Computed values

HSE gives a neutral hafnium self-interstitial (Hf<sub>i</sub>) in ordered Hf<sub>0.75</sub>Ti<sub>0.25</sub>O<sub>2</sub> in #215 (supercell of 24 atoms) a maximum host-atom displacement Δr<sub>max</sub> of 0.147 Å. r²SCAN gives a neutral copper interstitial defect (Cu<sub>i</sub>) in Na<sub>2</sub>CdSnCl<sub>6</sub> in #146 (supercell of 30 atoms) a maximum host-atom displacement Δr<sub>max</sub> of 1.080 Å. rev-vdW-DF2 gives a neutral argon interstitial defect (Ar<sub>i</sub>) in SnPtS<sub>4</sub> in #156 (supercell of 24 atoms) a maximum host-atom displacement Δr<sub>max</sub> of 0.385 Å. r²SCAN predicts that a neutral fluorine self-interstitial (F<sub>i</sub>) in NbVF<sub>6</sub> in #225 (supercell of 32 atoms) (remark: not the ground state) has a maximum host-atom displacement Δr<sub>max</sub> of 0.105 Å. r²SCAN gives a neutral sulfur self-interstitial (S<sub>i</sub>) in Hg<sub>4</sub>S<sub>2</sub>SeTe in #25 (supercell of 32 atoms) a maximum host-atom displacement Δr<sub>max</sub> of 1.222 Å. r²SCAN gives a neutral aluminum self-interstitial (Al<sub>i</sub>) in LaIr<sub>2</sub>Al<sub>3</sub> in #63 (supercell of 24 atoms) a maximum host-atom displacement Δr<sub>max</sub> of 0.951 Å. r²SCAN predicts that a neutral Nb interstitial in Ca6NbO8 in I4/mmm (30-atom cell) has a maximum host-atom displacement Δr<sub>max</sub> of 0.180 Å. r²SCAN predicts that a neutral W-on-Mo antisite in TaWMo2 in P4/mmm (32-atom cell) has a maximum host-atom displacement Δr<sub>max</sub> of 0.005 Å. r²SCAN predicts that a neutral indium self-interstitial (In<sub>i</sub>) in In<sub>6</sub>AlAs<sub>5</sub>Sb<sub>2</sub> in #1 (supercell of 28 atoms) has a maximum host-atom displacement Δr<sub>max</sub> of 0.378 Å. r²SCAN predicts that a neutral N interstitial in HfZr2N3 in P-6m2 (48-atom cell) has a maximum host-atom displacement Δr<sub>max</sub> of 0.668 Å. r²SCAN predicts that a neutral hydrogen interstitial defect (H<sub>i</sub>) in Ra<sub>2</sub>MnF<sub>6</sub> in #164 (supercell of 27 atoms) has a maximum host-atom displacement Δr<sub>max</sub> of 0.077 Å. r²SCAN gives a neutral oxygen interstitial defect (O<sub>i</sub>) in In<sub>4</sub>Ga<sub>3</sub>AlSb<sub>8</sub> in #8 (supercell of 32 atoms) a maximum host-atom displacement Δr<sub>max</sub> of 0.473 Å. r²SCAN gives a neutral N interstitial in BaSr4Ca4 in I4/mmm (27-atom cell) a maximum host-atom displacement Δr<sub>max</sub> of 0.510 Å. r²SCAN gives a neutral O interstitial in YbAl2 in Fd-3m (24-atom cell) a maximum host-atom displacement Δr<sub>max</sub> of 0.168 Å. r²SCAN+D3(BJ) gives a neutral fluorine interstitial defect (F<sub>i</sub>) in Nb<sub>2</sub>WMoSe<sub>8</sub> in #187 (supercell of 36 atoms) (remark: doubtful: the result may have an error that comes from the set-up or the analysis) a maximum host-atom displacement Δr<sub>max</sub> of 2.926 Å. r²SCAN predicts that a neutral vanadium vacancy defect (Va<sub>V</sub>) (next to 2 Ti) in TiV<sub>5</sub>Sn<sub>2</sub> in #115 (supercell of 32 atoms) has a maximum host-atom displacement Δr<sub>max</sub> of 0.148 Å. r²SCAN predicts that a neutral ruthenium self-interstitial (Ru<sub>i</sub>) in Ba<sub>2</sub>RuN<sub>2</sub> in #139 (supercell of 25 atoms) has a maximum host-atom displacement Δr<sub>max</sub> of 1.187 Å. r²SCAN predicts that a neutral oxygen interstitial defect (O<sub>i</sub>) in Pt<sub>5</sub>Ag<sub>7</sub> in #6 (supercell of 36 atoms) has a maximum host-atom displacement Δr<sub>max</sub> of 0.242 Å. r²SCAN gives a neutral chlorine self-interstitial (Cl<sub>i</sub>) in Na<sub>2</sub>ScTlCl<sub>6</sub> in #146 (supercell of 40 atoms) a maximum host-atom displacement Δr<sub>max</sub> of 2.831 Å. r²SCAN+rVV10 gives a neutral Cuᵢ center in Mo₂SSeTe₂ in Pm (36-atom host supercell) a maximum host-atom displacement Δr<sub>max</sub> of 0.143 Å. GGA-PBEsol predicts that a neutral iron vacancy defect (Vac<sub>Fe</sub>) in Zr<sub>2</sub>Fe<sub>3</sub>Ni in #194 (supercell of 36 atoms) (remark: doubtful) has a maximum host-atom displacement Δr<sub>max</sub> of 0.046 Å. r²SCAN gives a neutral oxygen interstitial defect (O<sub>i</sub>) in Ca<sub>3</sub>Mg<sub>3</sub>In<sub>8</sub> in #12 (supercell of 28 atoms) a maximum host-atom displacement Δr<sub>max</sub> of 0.222 Å. r²SCAN gives a neutral boron interstitial defect (B<sub>i</sub>) in Pt<sub>5</sub>Sn in #12 (supercell of 36 atoms) a maximum host-atom displacement Δr<sub>max</sub> of 0.105 Å. r²SCAN gives a neutral arsenic self-interstitial (As<sub>i</sub>) in ordered GaAs<sub>0.125</sub>Sb<sub>0.875</sub> in #38 (supercell of 32 atoms) a maximum host-atom displacement Δr<sub>max</sub> of 0.785 Å. r²SCAN predicts that a neutral iron vacancy defect (Vac<sub>Fe</sub>) (13-fold site) in Fe<sub>6</sub>SiGe<sub>2</sub> in #157 (supercell of 27 atoms) has a maximum host-atom displacement Δr<sub>max</sub> of 0.139 Å. r²SCAN gives a neutral indium self-interstitial (In<sub>i</sub>) in Mg<sub>7</sub>In in #12 (supercell of 32 atoms) a maximum host-atom displacement Δr<sub>max</sub> of 1.079 Å. r²SCAN predicts that a neutral Li interstitial in PbCd5S3Se3 in Cm (36-atom cell) has a maximum host-atom displacement Δr<sub>max</sub> of 0.552 Å. r²SCAN gives a neutral N interstitial in CaPdIn5 in P4/mmm (28-atom cell) a maximum host-atom displacement Δr<sub>max</sub> of 0.069 Å. r²SCAN gives a neutral Li interstitial in Li2SrSnSe4 in I-42m (32-atom cell) a maximum host-atom displacement Δr<sub>max</sub> of 0.656 Å. r²SCAN gives a neutral copper self-interstitial (Cu<sub>i</sub>) in CoCu<sub>3</sub>In<sub>6</sub> in #156 (supercell of 30 atoms) a maximum host-atom displacement Δr<sub>max</sub> of 0.356 Å. r²SCAN gives a neutral H interstitial in NbPt in P4/mmm (32-atom cell) a maximum host-atom displacement Δr<sub>max</sub> of 0.047 Å. HSE predicts that a neutral O vacancy in HfGeO4 in I41/amd (36-atom cell) has a maximum host-atom displacement Δr<sub>max</sub> of 0.398 Å.